DFT results

Si (space group Fd-3m), interstitial Ar at the 30° Shockley partial, Burgers vector 1/6⟨112⟩, line along ⟨110⟩, glide plane (111), core structure: glide set, with its core atoms paired along the line, one defect per 15.4 Å of line / dielectric-dependent r2SCAN hybrid on r2SCAN geometries (remark: the same calculation in r2SCAN missed its lab check) / binding energy to the dislocation (positive if they attract, charge 0) 4.22 eV
InP (space group F$\bar{4}$3m), Mg_In at the In core of the 90° Shockley partial dislocation, Burgers vector 1/6⟨112⟩, line along ⟨110⟩, glide plane (111), core structure: glide set, with the double-period reconstruction, one defect per 16.7 Å of line / HSE06 on r2SCAN geometries (remark: the same calculation in r2SCAN missed its lab check in Si; includes the potential of a charged line, which depends on the cell) / binding energy to the dislocation (positive if they attract, Fermi level 64% of the way up the gap, charge +1 at the core and -1 in the bulk) 0.50 eV / binding energy to the dislocation (positive if they attract, charge -1) 0.00 eV
SiC (space group P6$_{3}$mc), O interstitial at the Si-core 90° basal Shockley partial dislocation, 4H polytype, Burgers vector 1/3⟨1-100⟩, line along ⟨11-20⟩, glide plane (0001), core structure: glide set, with the double-period reconstruction, one defect per 12.3 Å of line / r²SCAN (remark: this method missed its lab check in Si) / binding energy to the dislocation (positive if they attract, Fermi level 0.48 eV above the valence band) 3.74 eV / binding energy to the dislocation (positive if they attract, Fermi level 2.4 eV above the valence band) 2.70 eV
GaAs (space group F-43m), interstitial H at the As core of the Frank partial of vacancy type, Burgers vector 1/3⟨111⟩, line along ⟨110⟩, fault plane (111), lowest core structure found, one defect per 16.0 Å of line / dielectric-dependent r2SCAN hybrid on r2SCAN geometries (remark: the same calculation in r2SCAN missed its lab check in Si; the clean core has a lower form, which was corrected for; includes the potential of a charged line, which depends on the cell) / binding energy to the dislocation (positive if they attract, charge +1) 1.44 eV